Calculated properties

Sr2SnMg2Se5 (strontium tin magnesium selenide) (I4mm, tetragonal) by DFT-PBEsol (remark: doubtful) -> conduction-band effective mass 0.16 m_e
C10H6Se2 (P-1, triclinic), at 1.5 GPa by DFT (LDA) -> conduction-band effective mass 1.23 m_e
Al6Se5S (P3m1, trigonal), +1.5% (0001) biaxial strain by rev-vdW-DF2 -> conduction-band effective mass 0.44 m_e
Sc2NbVO8 (I-4m2) by DFT-PBEsol -> conduction-band effective mass 1.20 m_e
CsRbSb2O5 (P1), on the lattice of CsRbBi2O5 by MS-PBEl -> conduction-band effective mass 1.67 m_e
CsYMnCl6 (P-31m) by DFT-r2SCAN (remark: doubtful) -> conduction-band effective mass 2.48 m_e
Ca2CrTaO6 (calcium chromium tantalum oxide) (C2/m, monoclinic) by DFT-r2SCAN -> conduction-band effective mass 0.73 m_e
K2PbTa2O7 (potassium lead tantalum oxide) (I4/mmm, tetragonal) by DFT-PBEsol -> conduction-band effective mass 0.45 m_e
CsNa2OCl (P4/mbm, tetragonal) by DFT-PBEsol -> conduction-band effective mass 0.35 m_e
NiPS3 (C2/m, monoclinic), uniaxial strain ε = +1% along [100] by rev-vdW-DF2 (remark: doubtful) -> conduction-band effective mass 1.24 m_e
BaHfTa2O8 (barium hafnium tantalum oxide) (P-3m1, trigonal) by SCAN -> conduction-band effective mass 0.96 m_e
Cu2In2Se2TeS (P1, triclinic) by DFT-r2SCAN (remark: doubtful: the gap is so narrow that the bands may be inverted) -> conduction-band effective mass 0.04 m_e
Ag4SiGeS6 (Cm, monoclinic), at 8 GPa by DFT-PBEsol -> conduction-band effective mass 0.42 m_e
GaI2 (gallium iodide) (Cm, monoclinic) by optB88-vdW -> conduction-band effective mass 0.93 m_e
C20H12F2N4O4 (C2/c, monoclinic), +1% (100) biaxial strain by rVV10 (remark: doubtful) -> conduction-band effective mass 8.49 m_e
PbSrTi2O6 (P4/mmm), at 2 GPa by DFT-PBEsol (remark: doubtful) -> conduction-band effective mass 0.60 m_e